Relaxed structures from a DFT study of these cases:
- interstitial B in Pd2Si (P-62m)
- a neutral Pd vacancy in Pd2Si (P-62m); the lowest of the inequivalent Pd sites
- B trapped at a vacancy of Pd in Pd2Si (P-62m); the lowest of the inequivalent Pd sites, B next to 2 Si and 4 Pd
- a neutral Si vacancy in Pd2Si (P-62m); the lowest of the inequivalent Si sites
- B trapped at a vacancy of Si in Pd2Si (P-62m); the lowest of the inequivalent Si sites
- B migration by the interstitial mechanism in Pd2Si (P-62m)

They can include metastable forms, forms that only their symmetry keeps from distorting, and reference structures, such as a clean host or a free molecule. Many lattices were held, and may come from another functional. Learned potentials proposed many of the starting structures, and made any amorphous part.

A supercell (1 B, 72 Pd and 36 Si atoms), relaxed in r2SCAN:
109
Lattice="0 -11.2138 0 -9.7114 -5.6069 0 0 0 -14.034" pbc="T T T"
Pd -5.574 -12.667 -14.028
Pd -1.708 -11.279 -14.022
Pd -5.635 -9.719 -14.001
Si -3.251 -9.367 -13.978
Si -9.706 -9.348 -14.025
Si -6.472 -7.473 -14.02
Pd -8.831 -7.09 -14.009
Pd -4.961 -5.616 -14.011
Si -6.466 -3.733 -14
Si -3.234 -1.885 -14.017
Si -0.015 -7.465 -13.688
Pd -7.687 -13.452 -12.266
Si -6.486 -11.227 -12.272
Pd -3.92 -11.185 -12.267
Si 0.001 -11.206 -12.279
Pd -1.333 -9.063 -12.264
Pd -7.784 -9.045 -12.273
Pd -4.499 -7.814 -12.271
Si -3.232 -5.603 -12.275
Pd -7.183 -5.532 -12.283
Pd -0.7 -5.531 -12.268
Pd -4.512 -3.399 -12.275
Pd -1.239 -2.252 -12.274
Si -6.473 -7.475 -10.559
Pd -8.875 -15.323 -10.497
Pd -5.601 -12.69 -10.516
Pd -1.71 -11.252 -10.519
Pd -8.197 -11.235 -10.499
Pd -5.635 -9.727 -10.539
Si -3.251 -9.361 -10.504
Si -9.705 -9.333 -10.498
Pd -8.833 -7.079 -10.545
Pd -2.375 -7.097 -10.511
Pd -4.957 -5.618 -10.54
Pd -2.395 -4.123 -10.509
Si -6.47 -3.743 -10.498
Si -3.237 -1.879 -10.516
Si -0.009 -7.477 -10.398
Pd -7.7 -13.437 -8.77
Si -6.458 -11.197 -8.77
Pd -3.929 -11.171 -8.77
Pd -1.328 -9.054 -8.77
Pd -7.734 -8.99 -8.77
Pd -4.541 -7.814 -8.77
Si -9.703 -5.636 -8.77
Pd -7.159 -5.611 -8.77
Si -3.268 -5.614 -8.77
Pd -0.707 -5.58 -8.77
Pd -4.538 -3.423 -8.77
Pd -1.221 -2.238 -8.77
Si -0.009 -7.477 -7.142
Pd -8.876 -15.323 -7.043
Pd -5.601 -12.689 -7.024
Pd -1.71 -11.252 -7.021
Pd -8.197 -11.235 -7.041
Pd -5.635 -9.727 -7.001
Si -3.251 -9.361 -7.036
Si -9.705 -9.333 -7.041
Si -6.473 -7.475 -6.98
Pd -8.833 -7.079 -6.995
Pd -2.375 -7.097 -7.029
Pd -4.957 -5.618 -7
Pd -2.395 -4.123 -7.031
Si -6.47 -3.743 -7.042
Si -3.237 -1.879 -7.023
Pd -7.687 -13.453 -5.274
Si -6.485 -11.227 -5.268
Pd -3.92 -11.185 -5.273
Si 0 -11.206 -5.261
Pd -1.334 -9.063 -5.275
Pd -7.784 -9.045 -5.266
Pd -4.5 -7.814 -5.269
Si -3.232 -5.603 -5.265
Pd -7.183 -5.532 -5.257
Pd -0.7 -5.53 -5.272
Pd -4.512 -3.399 -5.265
Pd -1.239 -2.251 -5.266
Si -0.015 -7.465 -3.852
Si -3.252 -9.366 -3.562
Pd -8.899 -15.306 -3.467
Pd -5.574 -12.667 -3.512
Pd -8.187 -11.256 -3.479
Pd -1.708 -11.279 -3.518
Pd -5.635 -9.719 -3.539
Si -9.706 -9.348 -3.515
Si -6.472 -7.473 -3.519
Pd -8.832 -7.09 -3.531
Pd -2.369 -7.093 -3.497
Pd -4.961 -5.616 -3.53
Pd -2.411 -4.122 -3.495
Si -6.466 -3.733 -3.54
Si -3.234 -1.885 -3.521
Pd -7.575 -13.504 -1.753
B -9.692 -13.175 -1.753
Si -6.417 -11.176 -1.753
Pd -3.903 -11.097 -1.753
Pd -1.463 -9.121 -1.752
Pd -7.741 -9.011 -1.753
Pd -4.539 -7.809 -1.753
Pd -7.169 -5.6 -1.753
Si -3.296 -5.604 -1.753
Pd -0.701 -5.521 -1.753
Pd -4.577 -3.422 -1.753
Pd -1.2 -2.273 -1.753
Si 0.001 -0.069 -1.753
Pd -8.898 -15.306 -0.039
Pd -8.186 -11.255 -0.026
Pd -2.369 -7.093 -0.008
Pd -2.411 -4.123 -0.011

A supercell (1 B, 72 Pd and 36 Si atoms), relaxed in r2SCAN:
109
Lattice="0 -11.2138 0 -9.7114 -5.6069 0 0 0 -14.034" pbc="T T T"
Si -3.24 -13.083 -13.98
Pd -5.581 -12.662 -13.982
Pd -1.7 -11.269 -13.982
Si -3.246 -9.353 -13.988
Pd -2.431 -4.109 -13.981
Si -6.462 -3.74 -13.992
Si 0.001 -3.727 -13.99
B -0.005 -7.474 -12.976
Si -6.493 -11.195 -12.286
Pd -3.924 -11.122 -12.265
Pd -7.81 -9.068 -12.321
Pd -4.424 -7.842 -12.323
Si -9.687 -5.601 -12.286
Si -3.247 -5.63 -12.285
Pd -7.189 -5.507 -12.325
Pd -4.585 -3.441 -12.264
Pd -1.198 -2.258 -12.262
Pd -7.703 -13.438 -12.233
Pd -1.314 -9.043 -12.235
Pd -0.7 -5.554 -12.232
Pd -8.867 -15.327 -10.506
Pd -5.595 -12.674 -10.528
Pd -8.192 -11.227 -10.505
Pd -1.706 -11.249 -10.526
Pd -5.654 -9.705 -10.543
Si -3.252 -9.353 -10.491
Si -9.71 -9.327 -10.49
Si -6.476 -7.476 -10.534
Si -0.002 -7.474 -10.451
Pd -8.813 -7.073 -10.542
Pd -2.37 -7.088 -10.505
Pd -4.96 -5.652 -10.544
Pd -2.413 -4.115 -10.524
Si -6.461 -3.745 -10.491
Si -3.239 -1.869 -10.53
Pd -7.702 -13.434 -8.765
Si -6.471 -11.203 -8.772
Pd -3.933 -11.154 -8.784
Pd -7.761 -9.011 -8.77
Pd -1.305 -9.042 -8.766
Pd -4.503 -7.828 -8.771
Si -9.702 -5.616 -8.771
Pd -7.161 -5.581 -8.769
Si -3.252 -5.61 -8.772
Pd -0.705 -5.561 -8.764
Pd -4.555 -3.432 -8.785
Pd -1.221 -2.234 -8.783
Si -3.252 -9.352 -7.062
Si -9.71 -9.328 -7.06
Si -0.002 -7.473 -7.141
Si -6.46 -3.747 -7.061
Pd -8.873 -15.32 -7.006
Si -3.239 -13.082 -7.043
Pd -5.582 -12.67 -7.033
Pd -1.708 -11.26 -7.035
Pd -8.194 -11.234 -7.006
Pd -5.644 -9.714 -7.019
Si -6.476 -7.475 -7.008
Pd -8.826 -7.077 -7.017
Pd -2.362 -7.086 -7.007
Pd -4.954 -5.641 -7.018
Pd -2.424 -4.106 -7.034
Pd -7.598 -13.484 -5.28
Si -6.46 -11.188 -5.257
Pd -3.921 -11.125 -5.279
Pd -1.405 -9.108 -5.279
Si -9.697 -5.63 -5.258
Si -3.269 -5.608 -5.258
Pd -0.714 -5.446 -5.283
Pd -4.591 -3.441 -5.279
Pd -1.204 -2.256 -5.282
Pd -7.756 -9.018 -5.241
Pd -4.492 -7.824 -5.241
Pd -7.169 -5.581 -5.241
Si 0 -7.475 -4.134
Si -3.268 -9.36 -3.568
Si -9.708 -9.31 -3.571
Si -6.445 -3.758 -3.566
Pd -8.92 -15.266 -3.504
Si -3.238 -13.082 -3.53
Pd -5.551 -12.648 -3.54
Pd -8.217 -11.303 -3.509
Pd -1.703 -11.3 -3.539
Pd -5.646 -9.712 -3.468
Pd -8.825 -7.074 -3.47
Pd -2.287 -7.069 -3.505
Pd -4.954 -5.645 -3.467
Pd -2.458 -4.09 -3.543
Si -6.476 -7.477 -3.442
Pd -7.455 -13.56 -1.788
Pd -1.552 -9.194 -1.784
Pd -0.715 -5.275 -1.787
Si -6.459 -11.231 -1.737
Pd -3.903 -11.175 -1.733
Si -0.025 -11.221 -1.736
Pd -7.829 -9.101 -1.726
Pd -4.387 -7.84 -1.722
Si -3.232 -5.582 -1.737
Pd -7.207 -5.484 -1.722
Pd -4.552 -3.397 -1.735
Pd -1.254 -2.252 -1.735
Si -0.004 -7.474 -1.296
Pd -8.958 -15.125 -0.017
Pd -8.319 -11.405 -0.013
Pd -5.653 -9.718 -0.01
Si -6.474 -7.475 -0.048
Pd -8.827 -7.069 -0.009
Pd -2.149 -7.106 -0.015
Pd -4.945 -5.644 -0.01

A supercell (1 B, 71 Pd and 36 Si atoms), relaxed in r2SCAN:
108
Lattice="0 -11.2138 0 -9.7114 -5.6069 0 0 0 -14.034" pbc="T T T"
Pd -8.857 -15.351 -13.971
Pd -5.675 -12.721 -14.013
Pd -5.553 -9.775 -13.988
Pd -8.813 -7.082 -14.005
Pd -4.958 -5.623 -13.988
Si -6.492 -3.757 -13.984
Si -6.425 -7.492 -13.892
Si -0.071 -3.684 -13.774
Pd -7.881 -13.294 -12.326
Pd -3.9 -11.322 -12.282
Si -6.516 -11.215 -12.297
Si -0.055 -11.223 -12.277
Pd -7.725 -9.03 -12.277
Pd -1.374 -9.049 -12.323
Pd -4.438 -7.843 -12.279
Si -3.2 -5.624 -12.293
Pd -0.685 -5.634 -12.326
Pd -4.537 -3.416 -12.261
Pd -1.344 -2.159 -12.278
Pd -7.166 -5.593 -12.242
Pd -8.877 -15.313 -10.579
Pd -5.586 -9.757 -10.55
Si -9.705 -13.064 -10.498
Si -3.277 -13.087 -10.514
Pd -5.68 -12.718 -10.548
Pd -8.202 -11.175 -10.488
Pd -1.719 -11.216 -10.487
Si -3.222 -9.348 -10.512
Si -6.452 -7.49 -10.512
Pd -8.848 -7.09 -10.514
Pd -2.357 -7.087 -10.519
Pd -4.938 -5.628 -10.528
Pd -2.378 -4.122 -10.533
Si -6.484 -3.755 -10.544
Si -0.008 -3.718 -10.439
Si -9.687 -16.785 -8.77
Pd -7.789 -13.422 -8.771
Pd -3.954 -11.299 -8.771
Si -6.458 -11.222 -8.77
Pd -7.653 -8.962 -8.77
Pd -1.254 -8.998 -8.77
Pd -4.497 -7.83 -8.77
Si -3.243 -5.605 -8.77
Pd -0.708 -5.583 -8.77
Pd -7.17 -5.519 -8.77
Pd -4.53 -3.407 -8.77
Pd -1.271 -2.209 -8.771
Pd -8.202 -11.175 -7.052
Pd -1.719 -11.216 -7.054
Si -0.007 -3.718 -7.103
Pd -8.877 -15.313 -6.962
Si -9.705 -13.064 -7.043
Si -3.277 -13.087 -7.026
Pd -5.68 -12.718 -6.993
Pd -5.586 -9.757 -6.99
Si -3.222 -9.348 -7.029
Si -6.452 -7.49 -7.029
Pd -8.848 -7.09 -7.026
Pd -2.357 -7.087 -7.021
Pd -4.938 -5.629 -7.013
Pd -2.378 -4.122 -7.008
Si -6.484 -3.755 -6.997
Pd -3.9 -11.323 -5.259
Si -0.055 -11.223 -5.264
Pd -7.724 -9.029 -5.265
Pd -4.438 -7.843 -5.261
Pd -7.166 -5.594 -5.299
Pd -4.537 -3.416 -5.28
Pd -1.345 -2.158 -5.262
Pd -7.881 -13.294 -5.215
Si -6.516 -11.215 -5.243
Pd -1.375 -9.05 -5.218
Si -3.2 -5.623 -5.248
Pd -0.685 -5.635 -5.214
Si -0.07 -3.684 -3.769
Pd -8.857 -15.351 -3.57
Pd -5.553 -9.775 -3.552
Si -6.425 -7.492 -3.65
Pd -4.958 -5.623 -3.552
Si -6.492 -3.757 -3.557
Si -3.275 -13.093 -3.493
Pd -5.675 -12.72 -3.528
Si -0.001 -7.477 -3.503
Pd -8.813 -7.082 -3.537
Pd -2.42 -4.125 -3.474
Pd -1.701 -11.252 -3.408
Si -3.189 -9.343 -3.443
Pd -2.362 -7.057 -3.416
Pd -8.288 -11.108 -3.3
Pd -7.81 -13.434 -1.754
Pd -3.943 -11.312 -1.753
Si -6.4 -11.232 -1.753
B -9.347 -9.665 -1.755
Pd -1.143 -8.95 -1.754
Pd -7.41 -8.771 -1.752
Pd -4.564 -7.817 -1.753
Si -9.619 -5.591 -1.753
Si -3.324 -5.598 -1.753
Pd -7.139 -5.493 -1.754
Pd -4.608 -3.437 -1.753
Pd -1.077 -2.363 -1.755
Pd -8.287 -11.11 -0.207
Pd -1.701 -11.252 -0.098
Si -3.189 -9.343 -0.063
Pd -2.362 -7.057 -0.091
Si -3.275 -13.092 -0.014
Si -0.001 -7.477 -0.005
Pd -2.421 -4.125 -0.035

A supercell (1 B, 71 Pd and 36 Si atoms), relaxed in r2SCAN:
108
Lattice="0 -11.2138 0 -9.7114 -5.6069 0 0 0 -14.034" pbc="T T T"
Pd -8.809 -15.348 -14.018
Si -3.255 -13.043 -14.005
Pd -8.196 -11.254 -13.977
Pd -1.712 -11.124 -14.03
Pd -2.425 -7.117 -14.021
Pd -4.939 -5.586 -14.017
Si -6.451 -3.739 -14.014
Si -0.004 -7.518 -13.934
Si -9.646 -9.365 -13.674
Pd -7.697 -13.454 -12.257
Si -6.442 -11.2 -12.285
Pd -3.946 -11.147 -12.323
Pd -7.649 -8.961 -12.27
Pd -1.23 -8.977 -12.263
Pd -4.586 -7.815 -12.292
Pd -7.173 -5.674 -12.278
Si -3.227 -5.595 -12.289
Pd -4.397 -3.362 -12.327
Pd -1.34 -2.16 -12.284
Si -0.003 -0.014 -12.281
Pd -0.724 -5.668 -12.25
Pd -8.838 -15.361 -10.525
Si -3.233 -13.076 -10.498
Pd -5.595 -12.7 -10.549
Pd -8.187 -11.226 -10.535
Pd -1.728 -11.187 -10.525
Pd -5.609 -9.743 -10.492
Si -3.254 -9.344 -10.501
Si -6.469 -7.46 -10.488
Si -0.006 -7.503 -10.503
Pd -8.882 -7.111 -10.503
Pd -2.421 -7.11 -10.52
Pd -4.943 -5.573 -10.55
Pd -2.367 -4.124 -10.499
Si -6.462 -3.734 -10.547
Si -9.71 -9.36 -10.418
Pd -7.702 -13.448 -8.771
Si -6.46 -11.257 -8.761
Si -0.006 -11.195 -8.76
Pd -7.735 -9.023 -8.784
Pd -1.236 -8.993 -8.756
Pd -4.559 -7.777 -8.759
Pd -0.698 -5.669 -8.783
Pd -7.15 -5.612 -8.767
Si -3.256 -5.608 -8.766
Pd -4.51 -3.385 -8.751
Pd -1.333 -2.162 -8.763
Pd -3.938 -11.252 -8.739
Si -9.698 -9.353 -7.13
Pd -8.819 -15.341 -6.989
Si -9.705 -13.096 -7.047
Si -3.245 -13.084 -7
Pd -8.196 -11.21 -7.026
Pd -1.723 -11.196 -7.001
Pd -5.642 -9.735 -7.021
Si -3.261 -9.343 -7.001
Si -6.464 -7.456 -7.044
Pd -8.868 -7.114 -7.042
Pd -2.397 -7.096 -7.004
Pd -4.93 -5.577 -6.982
Pd -2.337 -4.144 -7.024
Si -6.456 -3.742 -6.985
Pd -5.639 -12.711 -6.939
Pd -1.239 -8.985 -5.282
Pd -4.579 -7.816 -5.255
Pd -7.166 -5.689 -5.277
Si -9.708 -5.642 -5.271
Pd -1.315 -2.188 -5.258
Pd -7.853 -13.29 -5.175
Si -6.534 -11.184 -5.21
Pd -3.957 -11.144 -5.24
Pd -7.745 -9.04 -5.233
Pd -0.634 -5.701 -5.19
Si -3.204 -5.598 -5.245
Pd -4.393 -3.374 -5.22
Si -9.615 -9.448 -3.784
Pd -8.816 -15.379 -3.558
Si -9.706 -13.113 -3.598
Si -3.24 -13.051 -3.573
Si -6.468 -14.932 -3.531
Pd -5.645 -12.694 -3.531
Pd -1.712 -11.134 -3.533
Si -3.293 -9.351 -3.509
Si -6.506 -7.469 -3.49
Pd -8.9 -7.124 -3.464
Pd -2.438 -7.131 -3.534
Pd -4.957 -5.587 -3.536
Pd -5.698 -9.734 -3.449
Pd -2.273 -4.146 -3.424
Pd -7.856 -13.34 -1.866
Si -9.71 -16.744 -1.761
Si -6.564 -11.278 -1.812
Pd -3.932 -11.236 -1.771
Pd -7.992 -9.239 -1.843
Pd -1.149 -8.909 -1.766
Pd -4.57 -7.788 -1.763
Pd -0.598 -5.935 -1.815
Si -3.281 -5.66 -1.764
Pd -7.16 -5.63 -1.753
Pd -4.512 -3.408 -1.771
Pd -1.52 -2.022 -1.765
B -0.454 -3.817 -1.728
Pd -5.685 -9.733 -0.101
Pd -8.891 -7.121 -0.053
Pd -2.274 -4.14 -0.103
Pd -5.645 -12.705 -0.033
Si -3.298 -9.341 -0.037
Si -6.485 -7.454 -0.019

A supercell (1 B, 71 Pd and 36 Si atoms), relaxed in r2SCAN:
108
Lattice="0 -11.2138 0 -9.7114 -5.6069 0 0 0 -14.034" pbc="T T T"
Pd -8.805 -15.384 -13.979
Si -9.706 -13.147 -13.966
Pd -5.607 -12.687 -14.009
Pd -8.202 -11.293 -14.004
Pd -1.72 -11.092 -14.004
Pd -4.964 -5.613 -13.976
Si -6.454 -3.734 -13.973
Si -3.241 -13.016 -13.941
Si -9.671 -9.397 -13.767
Pd -7.696 -13.459 -12.252
Si -6.458 -11.178 -12.279
Pd -3.954 -11.07 -12.3
Pd -7.718 -8.985 -12.277
Pd -1.225 -8.941 -12.263
Pd -4.503 -7.85 -12.301
Pd -7.186 -5.717 -12.259
Pd -0.718 -5.663 -12.302
Si -3.196 -5.608 -12.312
Pd -4.384 -3.373 -12.324
Pd -1.337 -2.178 -12.287
Si -0.012 -0.024 -12.267
Pd -5.585 -12.692 -10.557
Pd -4.942 -5.584 -10.582
Si -6.458 -3.732 -10.553
Pd -8.836 -15.363 -10.525
Pd -8.198 -11.241 -10.543
Pd -1.735 -11.182 -10.538
Pd -5.651 -9.713 -10.489
Si -3.269 -9.326 -10.5
Si -6.487 -7.451 -10.496
Si -0.008 -7.505 -10.501
Pd -8.896 -7.118 -10.488
Pd -2.407 -7.09 -10.512
Pd -2.361 -4.137 -10.504
Si -3.227 -1.867 -10.508
Si -0.002 -3.765 -10.439
Pd -7.694 -13.454 -8.77
Si -6.481 -11.253 -8.77
Pd -3.939 -11.2 -8.77
Si -0.022 -11.198 -8.77
Pd -7.793 -9.052 -8.77
Pd -1.244 -8.991 -8.77
Pd -4.569 -7.758 -8.77
Pd -0.69 -5.657 -8.77
Pd -7.143 -5.623 -8.77
Si -3.277 -5.601 -8.77
Pd -4.529 -3.408 -8.77
Pd -1.35 -2.16 -8.77
Pd -5.651 -9.713 -7.051
Pd -8.895 -7.118 -7.052
Si -0.002 -3.765 -7.102
Pd -8.836 -15.362 -7.016
Pd -5.585 -12.692 -6.984
Pd -8.198 -11.241 -6.998
Pd -1.735 -11.182 -7.003
Si -3.269 -9.326 -7.04
Si -6.487 -7.451 -7.044
Si -0.008 -7.505 -7.04
Pd -2.408 -7.09 -7.029
Pd -4.942 -5.584 -6.959
Pd -2.361 -4.137 -7.036
Si -6.458 -3.732 -6.988
Si -3.227 -1.867 -7.032
Pd -7.696 -13.459 -5.289
Si -6.458 -11.178 -5.262
Pd -7.718 -8.986 -5.263
Pd -1.224 -8.94 -5.278
Pd -7.186 -5.716 -5.281
Pd -1.337 -2.178 -5.253
Si -0.012 -0.024 -5.274
Pd -3.954 -11.07 -5.24
Pd -4.503 -7.85 -5.24
Pd -0.718 -5.663 -5.239
Si -3.195 -5.607 -5.229
Pd -4.383 -3.373 -5.216
Si -9.672 -9.397 -3.774
Pd -8.805 -15.383 -3.561
Si -9.706 -13.147 -3.574
Si -3.241 -13.015 -3.6
Pd -4.963 -5.612 -3.564
Si -6.454 -3.734 -3.567
Pd -5.607 -12.687 -3.531
Pd -8.202 -11.293 -3.537
Pd -1.72 -11.092 -3.537
Si -3.289 -9.297 -3.459
Si -6.527 -7.463 -3.495
Pd -8.929 -7.114 -3.458
Pd -5.697 -9.71 -3.422
Pd -2.374 -7.071 -3.436
Pd -2.304 -4.129 -3.355
Pd -7.736 -13.474 -1.753
Si -6.518 -11.293 -1.753
Pd -3.93 -11.209 -1.753
Si -0.005 -11.129 -1.753
Pd -8.03 -9.18 -1.753
Pd -1.066 -8.877 -1.753
Pd -4.56 -7.784 -1.754
Pd -7.16 -5.659 -1.754
Si -3.344 -5.623 -1.753
B -0.524 -3.766 -1.754
Pd -4.663 -3.458 -1.753
Pd -1.583 -1.961 -1.754
Pd -2.304 -4.129 -0.152
Pd -5.697 -9.71 -0.085
Pd -2.374 -7.071 -0.071
Si -3.289 -9.297 -0.047
Si -6.528 -7.463 -0.013
Pd -8.929 -7.114 -0.049

A supercell (1 B, 71 Pd and 36 Si atoms), relaxed in r2SCAN:
108
Lattice="0 -11.2138 0 -9.7114 -5.6069 0 0 0 -14.034" pbc="T T T"
Pd -8.809 -15.397 -14.029
Si -3.246 -13.069 -14.002
Pd -1.712 -11.154 -14.006
Pd -5.59 -9.764 -13.98
Si -3.225 -9.307 -14.01
Si -6.492 -7.49 -13.971
Pd -4.954 -5.591 -14.026
B -0.032 -3.724 -13.229
Pd -7.87 -13.315 -12.357
Pd -3.932 -11.297 -12.273
Si -6.529 -11.227 -12.307
Pd -7.782 -9.055 -12.273
Pd -1.21 -8.952 -12.3
Pd -4.514 -7.794 -12.296
Pd -7.195 -5.744 -12.319
Si -9.707 -5.649 -12.302
Si -3.197 -5.578 -12.317
Pd -0.687 -5.599 -12.274
Pd -4.388 -3.373 -12.349
Pd -1.323 -2.197 -12.257
Pd -8.816 -15.36 -10.58
Pd -5.668 -12.737 -10.571
Pd -5.611 -9.744 -10.561
Si -3.241 -9.337 -10.567
Pd -4.952 -5.575 -10.577
Si -9.708 -13.098 -10.522
Si -3.26 -13.071 -10.514
Pd -8.197 -11.205 -10.491
Pd -1.709 -11.178 -10.537
Si -6.467 -7.472 -10.524
Pd -8.875 -7.114 -10.502
Pd -2.396 -7.088 -10.54
Pd -2.377 -4.125 -10.5
Si -6.473 -3.75 -10.533
Si -0.008 -3.748 -10.448
Si -9.701 -16.794 -8.777
Pd -7.77 -13.429 -8.779
Pd -3.949 -11.276 -8.796
Si -6.459 -11.232 -8.778
Pd -7.674 -8.982 -8.766
Pd -1.201 -8.967 -8.8
Pd -4.561 -7.786 -8.798
Pd -0.714 -5.654 -8.77
Pd -7.158 -5.602 -8.773
Si -3.27 -5.605 -8.777
Pd -4.524 -3.402 -8.766
Pd -1.336 -2.155 -8.762
Si -0.005 -3.736 -7.231
Si -3.272 -13.065 -7.071
Si -6.46 -7.47 -7.057
Si 0.001 -7.487 -7.069
Pd -8.829 -15.341 -6.998
Pd -5.672 -12.723 -6.997
Pd -8.202 -11.179 -7.026
Pd -1.716 -11.139 -7.045
Pd -5.58 -9.759 -7.022
Si -3.243 -9.331 -7.039
Pd -8.883 -7.109 -7.006
Pd -2.42 -7.102 -7.046
Pd -4.946 -5.595 -6.993
Pd -2.358 -4.13 -7.003
Si -6.471 -3.748 -6.988
Pd -3.926 -11.317 -5.279
Si -0.017 -11.175 -5.258
Pd -7.592 -8.965 -5.273
Pd -7.174 -5.64 -5.253
Pd -1.475 -2.067 -5.28
Pd -7.852 -13.33 -5.204
Si -6.497 -11.231 -5.235
Pd -1.208 -8.921 -5.249
Pd -4.511 -7.807 -5.249
Pd -0.705 -5.809 -5.247
Si -3.226 -5.623 -5.234
Pd -4.477 -3.397 -5.229
Si -0.038 -3.716 -4.278
Si -6.456 -7.468 -3.576
Pd -8.809 -15.373 -3.482
Si -3.287 -13.05 -3.547
Pd -5.679 -12.716 -3.478
Pd -1.717 -11.097 -3.519
Pd -5.551 -9.785 -3.534
Si -3.227 -9.294 -3.48
Si 0 -7.507 -3.463
Pd -8.938 -7.169 -3.536
Pd -4.952 -5.593 -3.488
Pd -2.276 -4.143 -3.463
Si -6.469 -3.751 -3.497
Pd -2.389 -7.061 -3.416
Pd -8.353 -11.076 -3.342
Pd -7.456 -8.834 -1.784
Pd -1.538 -2.022 -1.802
Pd -7.843 -13.348 -1.724
Pd -3.918 -11.273 -1.736
Si -6.458 -11.194 -1.732
Pd -1.156 -8.934 -1.728
Pd -4.543 -7.828 -1.728
Pd -7.2 -5.767 -1.73
Si -3.261 -5.593 -1.73
Pd -4.455 -3.394 -1.727
Si -0.002 -0.018 -1.741
Si -0.072 -3.894 -1.601
Pd -8.442 -11.016 -0.179
Pd -2.124 -4.114 -0.099
Si -9.708 -13.104 -0.015
Pd -5.67 -12.713 -0.003
Pd -8.99 -7.335 -0.032
Pd -2.362 -7.047 -0.045
Si -6.47 -3.75 -0.011

A supercell (1 B, 72 Pd and 35 Si atoms), relaxed in r2SCAN:
108
Lattice="0 -11.2138 0 -9.7114 -5.6069 0 0 0 -14.034" pbc="T T T"
Pd -5.614 -12.713 -14.028
Pd -8.207 -11.215 -14.028
Pd -5.612 -9.719 -14.029
Pd -2.386 -7.09 -14.024
Pd -4.947 -5.607 -14.012
Pd -2.382 -4.131 -14.022
Pd -7.767 -13.45 -12.323
Si -6.479 -11.214 -12.299
Pd -3.903 -11.21 -12.317
Pd -7.764 -8.975 -12.326
Pd -1.257 -9.025 -12.315
Pd -4.508 -7.82 -12.267
Si -9.71 -5.61 -12.336
Pd -7.196 -5.603 -12.323
Si -3.235 -5.61 -12.268
Pd -0.692 -5.61 -12.267
Pd -4.499 -3.391 -12.268
Pd -1.248 -2.194 -12.317
Pd -8.86 -15.343 -10.536
Si -6.484 -14.95 -10.535
Si -3.239 -13.078 -10.539
Pd -5.626 -12.696 -10.539
Pd -8.186 -11.214 -10.545
Pd -1.712 -11.219 -10.543
Pd -5.626 -9.735 -10.539
Si -3.239 -9.354 -10.533
Si -9.708 -9.34 -10.537
Si -6.482 -7.477 -10.536
Si 0 -7.481 -10.537
Pd -8.857 -7.087 -10.534
Pd -2.378 -7.106 -10.52
Pd -4.969 -5.605 -10.532
Pd -2.374 -4.114 -10.525
Pd -7.76 -13.418 -8.77
Si -6.48 -11.216 -8.77
Pd -3.928 -11.21 -8.77
Si -0.005 -11.215 -8.77
Pd -7.753 -9.008 -8.77
Pd -1.273 -9.021 -8.77
Pd -4.528 -7.811 -8.77
Pd -7.172 -5.601 -8.77
Si -3.243 -5.606 -8.77
Pd -0.685 -5.602 -8.77
Pd -4.506 -3.392 -8.77
Pd -1.273 -2.199 -8.771
Pd -8.86 -15.343 -7.004
Si -6.484 -14.95 -7.005
Si -3.239 -13.078 -7.003
Pd -5.626 -12.696 -7.002
Pd -8.186 -11.214 -6.996
Pd -1.712 -11.219 -6.998
Pd -5.627 -9.735 -7.001
Si -3.239 -9.354 -7.006
Si -9.708 -9.34 -7.004
Si -6.482 -7.477 -7.003
Si 0 -7.481 -7.004
Pd -8.857 -7.087 -7.006
Pd -2.378 -7.107 -7.021
Pd -4.969 -5.605 -7.009
Pd -2.374 -4.114 -7.016
Pd -4.508 -7.82 -5.274
Si -3.235 -5.609 -5.272
Pd -0.692 -5.609 -5.274
Pd -4.499 -3.391 -5.272
Pd -7.768 -13.449 -5.217
Si -6.48 -11.214 -5.241
Pd -3.903 -11.211 -5.224
Pd -7.765 -8.975 -5.214
Pd -1.256 -9.025 -5.226
Si -9.71 -5.61 -5.204
Pd -7.196 -5.603 -5.218
Pd -1.248 -2.194 -5.223
Si -6.5 -14.963 -3.485
Pd -5.614 -12.713 -3.512
Pd -8.207 -11.215 -3.512
Pd -5.612 -9.719 -3.511
Si -3.222 -9.358 -3.491
Si -6.498 -7.464 -3.481
Si -0.003 -7.501 -3.48
Pd -2.386 -7.09 -3.517
Pd -4.948 -5.607 -3.528
Pd -2.383 -4.131 -3.519
Si 0 -3.713 -3.472
Si -3.223 -1.861 -3.492
Pd -8.892 -15.388 -3.368
Pd -1.663 -11.218 -3.389
Pd -8.889 -7.038 -3.356
Pd -7.736 -13.399 -1.753
Si -6.474 -11.217 -1.753
Pd -3.952 -11.214 -1.753
B -0.034 -11.201 -1.753
Pd -7.728 -9.031 -1.754
Pd -1.317 -8.983 -1.754
Pd -4.522 -7.801 -1.753
Pd -7.107 -5.591 -1.753
Si -3.244 -5.607 -1.753
Pd -0.699 -5.605 -1.753
Pd -4.509 -3.408 -1.753
Pd -1.326 -2.235 -1.754
Pd -8.888 -7.039 -0.151
Pd -8.892 -15.388 -0.139
Pd -1.663 -11.217 -0.118
Si -6.5 -14.963 -0.02
Si -3.222 -9.358 -0.017
Si -6.498 -7.464 -0.024
Si -0.003 -7.501 -0.025
Si 0 -3.713 -0.034
Si -3.223 -1.861 -0.015
